Q: What does PET-OMAD-S (machine-learned potential) give for HfTi2VSi4 [Pmm2]?
A: The ΔEf is -0.52 eV per atom.

Task: estimate the DFT (PBEsol) result for In₂Al₂PBi₃ [Pmm2].
Answer: crystallographic density Dx 6.240 g/cm^3, mean distance to the closest neighbouring atom 2.620 Å, lattice constant a 4.470 Å, unit cell dimension b 8.893 Å, length of lattice vector c 6.304 Å and mean bond length between the Bi site and its 4 nearest neighbours 2.813 Å